DFT results

r2SCAN+rVV10+SOC gives C<sub>9</sub>Fe<sub>3</sub>O<sub>9</sub>Te<sub>2</sub> in P-1, #2 (P = 0.5 GPa) (remark: doubtful) a m<sub>e</sub>* of 4.75 m₀. HSE06+BSE gives LiNbO3-type ZnGeO3 in R3c (-2.4% biaxial strain in the (11-20) plane) a 589 nm reflectivity of 11.86 % and a n(589 nm) of 2.051. hybrid DFT (HSE06) gives Zn<sub>3</sub>Hg<sub>2</sub>MgTe<sub>6</sub> in Pmm2, #25 (P = 3 GPa) a mean atomic volume of 30.0 A^3/atom. PET-MAD-S 1.6 (machine-learned potential) gives SnCaK<sub>2</sub>Se<sub>4</sub> in P2/m, #10 a compression modulus of 34 GPa.